First-principles data

When [Pt(HSO₄)(H₂O)₃]⁺ dissolved in water (square planar, singlet, ligand bound by 1 sulfuryl O, protonated at sulfuryl O; ligand, in any protonation state: sulfate) is calculated with B3LYP-D4/C-PCM with 12 explicit outer waters, the mean Pt–O(sulfuryl) bond length is 2.042 Å, the Pt–water bond distance (avg.) is 2.045 Å, the hydrogen-bond number NHB (donor: solute, acceptor: outer waters) is 6 and the number of H-bonds accepted by the solute from the outer waters is 3.